Simulation summary

Compound & Space group & System & Method & Remark & Result \\
\hline
NaTaF$_{6}$ & I4/m & - & r2SCAN0 & - & volume per atom 17.8 Å3/atom \\
MnReCl$_{6}$ & P312 & - & r2SCAN & - & magnetisation μ_0M computed with the r²SCAN functional 0.00 T \\
TiSnF$_{8}$ & Amm2 & - & r2SCAN+rVV10 & - & heat of formation -3.13 eV/atom \\
RbPt$_{3}$Hg$_{5}$ & P6/mmm & - & r2SCAN & - & volume per atom 23.1 Å3/atom \\
SeO$_{2}$ & Pbcm & - & r2SCAN+rVV10 & - & compression modulus 31 GPa \\
Ag$_{2}$FeO$_{4}$ & Pnma & - & r2SCAN+U & the magnetic order is undecided & magnetic moment per atom 0.52 μB per atom \\
EuGeN & P4/nmm & - & r2SCAN & - & volume per atom 17.2 Å3/atom \\
LuTiO$_{2}$ & Fm$\bar{3}$m & - & r2SCAN & - & maximum local magnetic moment 0.76 Bohr magnetons; μ$_{0M}$ 0.27 T; modulus of the electron spin polarization P(E$_{F}$) 100 %; energy change from FM to the most stable non-FM ordering 5 meV per magnetic atom \\
Re$_{6}$Al$_{3}$As & P4/nmm & - & r2SCAN & - & magnetic moment per atom 0.00 μB per atom \\
CsZn2PS & I4mm & - & HSE06 & - & calculated energy gap 2.51 eV \\
Sc$_{5}$Rh$_{3}$S$_{12}$ & P$\bar{1}$ & - & HSE06 & - & calculated energy gap 1.78 eV \\
LiBaBr3 & Cmcm & species: Br & r2SCAN & - & ΔE for Br(s) release 3.49 eV per Br atom; first-step mass loss due to Br release 20.8 % \\